DFT results

## SiI2OCH(CH3)2* dissociation to CH3CH(CH3)O* + SiI2* on Si-terminated TiSi2 (C54) (111)
rev-vdW-DF2 results
remark: not checked against measurements
surface reaction energy ΔE, each adsorbate in its own cell: 0.26 eV

## cubic Ta (Im-3m, No. 229), Ag in solid solution
optB86b-vdW on r²SCAN geometries results
remark: the same calculation in r2SCAN missed its lab check on differences between solutes
equilibrium activation enthalpy of vacancy-assisted diffusion, with its most stable site as the zero of energy: 3.87 eV

## H-covered 4H-SiC(11-20), neutral Ge atom on Si's site, 1.07 nm² cell
r²SCAN+rVV10 results
remark: charges from the smooth valence density
Bader charge of the Ge atom (in the top atomic layer): 1.45 e
Bader charge of the Ge atom (in the second atomic layer): 1.49 e
Bader charge of the Ge atom (in the third atomic layer): 1.48 e
Bader charge of the Ge atom (in the fourth atomic layer): 1.49 e
Bader charge of the Ge atom (in the fifth atomic layer): 1.49 e

## nitrogen at the coincidence-lattice interface of rhodium (111) with the tantalum-terminated (0001) face of WC-type TaN, one solute atom per 1.00 nm², with TaN strained 1.5% and 1.5% to fit a 16:13 surface-cell match at 13.9° rotation
r2SCAN meta-GGA results
remark: not checked against measurements; an idealized interface, with no sites tried inside the TaN; the host has moments that may be an artifact; the conductor would break within itself first
free-surface segregation energy from an interstitial site in bulk Rh (negative if bound), solute on the Rh fracture surface: -2.24 eV

## Ga_Ni substitutional defect 0.7 Å beneath the Ni-terminated (100) surface of δ-Ni2Si, indexed with b < a < c, Ga off-site after relaxation
BEEF-vdW on rescaled rev-vdW-DF2 geometries results
remark: the same calculation in rev-vdW-DF2 missed its lab check on pure metals; reference state: a host atom moved far off its site
segregation energy relative to the equivalent site 3.8 Å below the surface (negative if this site is favored): -1.38 eV

## Co(tmeda)Cl2 adsorbed on Al/Co-terminated CoAl(110), tmeda: tetramethylethylenediamine
rev-vdW-DF2 results
remark: some starts fell apart, so it may be short-lived
zero-point energy change on adsorption (ΔZPE): 0.01 eV
q_Bader(ads): -0.68 e
work-function difference between the surface with and without the adsorbate, one adsorbate per 1.6 nm²: -1.37 eV
ω_max of the adsorbate (harmonic): 3065 1/cm

## gaseous HfCpCl2, name: dichloro(cyclopentadienyl)hafnium
B2GP-PLYP-D3(BJ)//ωB97X-D3(BJ) results
remark: not checked against measurements
vertical IE: 6.79 eV
adiabatic IE: 6.71 eV
EA_v: 0.67 eV

## A15 Mo3Sn (Pm-3n), (111) top surface, current in that plane and perpendicular to [10-1], single crystal with fully diffuse surfaces
r²SCAN + a Boltzmann size-effect model results
remark: not checked against measurements; its bulk resistivity comes from a calculation that missed its lab check
295 K resistivity of a 5 nm-thick film: 26.5 μΩ cm
295 K resistivity of a 10 nm-thick film: 22.0 μΩ cm
295 K resistivity of a 20 nm-thick film: 19.7 μΩ cm

## bare TiN(100), MoCl5 adsorbed on a full inhibitor layer of butylphosphonic acid (bound by BuPO3H2 → PC4H10O3* + ½ H2; 5.6 per nm²), less one molecule per cell,, 1.78 nm² cell, gas at 10 Pa
transition-state theory on optB88-vdW//r²SCAN+rVV10 results
remark: not checked against measurements; each molecule is taken to wait as the bound ion; the adsorbed precursor is ionized, so this holds only at about one per cell; with estimated vibrations
log10 of the equilibrium fractional coverage by the intact molecule at 400 °C, ignoring reactions: -1.9

## aqueous-phase Si–O bond scission by H3PO4 + H3O⁺ in the SiO2 model cluster Si(OSiH3)3-OH, 3 extra explicit H2O, [preassociated etchant] = 1 M, associative mechanism
ωB97M-V/SMD//B3LYP-D4 results
remark: this method missed its lab check
Gibbs free energy barrier at 25 °C (largest rise from the reactants or any preceding minimum): 59.4 kJ/mol
log10 of the pseudo-first-order Eyring rate constant per bond in s⁻¹ at 25 °C and 1 mol/L preassociated etchant: 2.4

## freestanding (101)-oriented tetragonal ZrO2 (P42/nmc) thin film with a thickness of 2 cation layers, lattice allowed to relax in the film plane, areas evaluated as cut, nothing adsorbed, axes of the 3.6 × 3.6 × 5.2 Å cell
one-shot HSE06 on r²SCAN+rVV10 orbitals and geometries results
remark: not checked against measurements; the film left that phase as it relaxed, and what it became depends on the search
slab energy in excess of the bulk crystal divided by the total area of both surfaces: 0.745 J/m^2
ΔE_tot w.r.t. the bulk P21/c phase: 625.0 meV per cation

## tetragonal YCo2Si2 (I4/mmm, No. 139)
r²SCAN+SOC + Boltzmann transport results
remark: the same calculation in r2SCAN missed its lab check
phonon-limited electron mean free path at 295 K along the a axis, calculated as ρλ divided by the phonon-limited resistivity: 11.2 nm
λ_c at 295 K, electron mean free path from (ρλ)_c/ρ_ph,c: 13.7 nm
a-axis electron mean free path at 295 K (current-weighted average): 12.5 nm
λ_e along c (current-weighted, T = 295 K): 14.3 nm

## pristine bixbyite-type In2O3(111), surface O atom (bonded to 3 In, and to Si of the adsorbate; 0.2 Å above the adsorbate-free surface's top heavy atom) beside reacted SiMe3Cl (split into C3H9Si (on O) and Cl (on In)), coverage = 0.56/nm2
HSE06 ΔSCF on r²SCAN+rVV10 geometries results
remark: its lab check passed, but had no case like this; other products may be lower
O 1s binding energy (referenced to the vacuum level of the adsorbate-free surface, calibrated to one measured line): 535.84 eV
ΔBE(O 1s) vs. the substrate peak: 0.94 eV

## tetragonal P42/nmc phase of HfO2 with 12.5% of its cations replaced by Al, one adjacent cation plane after another along the c axis of the polar phase, and 3.12% of its O atoms removed for charge neutrality, fully relaxed Hf28Al4O62 supercell
r²SCAN+rVV10 results
remark: not checked against measurements; the tetragonal cell is distorted, and is tetragonal only on average
average high-frequency dielectric constant ε_∞: 4.46

## gaseous H2CS, name: thioformaldehyde
r²SCAN-D4//ωB97X-D3(BJ) results
remark: not checked against measurements
EA_v: 0.45 eV
adiabatic electron affinity: 0.72 eV
vertical photodetachment energy of the anion: 0.82 eV

## amorphous InGaZnO4 quenched at 270 K/ps, O atom (bonded to 2 In and 1 Ga; 3.10 Å from the defect) at an O vacancy (charge 0; the missing O was bonded to 1 In, 1 Ga and 2 Zn; nearest metals Zn at 1.7 Å, Zn at 1.7 Å, Ga at 1.7 Å, In at 2.4 Å and In at 3.4 Å)
HSE06 on r²SCAN geometries results
remark: such values missed their lab check; a learned potential made the glass; includes a lasting rearrangement of the glass
oxygen-17 quadrupolar coupling C_Q: 4.92 MHz